Compound & Space group & Method & Result \\
\hline
Pb2CaI6 & P3m1 & PBE+D3(BJ) & cell length a 4.508 Å; unit-cell parameter c 20.98 Å; density ρ 5.470 g/cc; mean nearest-neighbour distance 3.199 Å; shortest I–X distance (X in the first shell) 3.134 Å; maximum distance from I to its first-shell neighbors 3.232 Å \\
CsCl-type ZrCu & - & PBE & electronic DOS in a window of about ±0.2 eV centered on the Fermi energy 1.423 states/eV per atom; Fermi-surface average of v$_F$ 2.876 10⁵ m/s \\